We ran DFT-PBEsol on tetragonal BiIn [P4/mmm, No. 123] and found that its density of states within about 0.2 eV of the Fermi level is 0.559 states/eV per atom and its mean Fermi velocity is 9.590 10⁵ m/s.
When La3In2 [I4/mmm] is calculated with HSEsol, the density of states within about 0.2 eV of the Fermi level is 1.141 states/eV per atom.